Simulation summary

At the MACE-MPA-0 (machine-learned potential) level, Ga4Al3As6Bi [I-4m2] shows a volume of 25 Å³/atom.

At the r2SCAN+D3(BJ) level, ReMoS4 [R3m, No. 160] (at a pressure of 1.5 GPa) shows a density of states within about 0.2 eV of the Fermi level of 0.636 states/eV per atom.

At the PBE level, ZnAl2O4 [R3m, No. 160] shows a density of 4.316 g/cm³, a mean distance to the nearest neighbour of 1.914 Å, a lattice constant a of 3.082 Å, a lattice constant c of 25.72 Å and a mean distance from the Al site to its first shell of neighbours of 1.936 Å. Experiment gives ZnAl2O4 (spinel, Fd-3m) a density of 4.58 g/cm³ (specific gravity).

At the HSE06 level, Li2FeS3 [C2/m] shows a largest spin moment on one atom of 2.327 μB.

According to PBEsol, CuWK2F6 [Fm-3m, No. 225] has a volume of 15 Å³/atom.

At the LDA level, Sn4S3Se5 [P3m1, No. 156] (remark: doubtful: it includes the strain energy of another functional's geometry) shows an energy of formation of -0.2 eV/atom.

At the PET-OMat-S (machine-learned potential) level, CaBa2Si6 [P-3m1, No. 164] shows a bulk modulus of 53 GPa.

At the PBEsol level, ZrHf3O8 [Amm2, No. 38] shows a longest distance from Zr to its first shell of neighbours of 2.076 Å.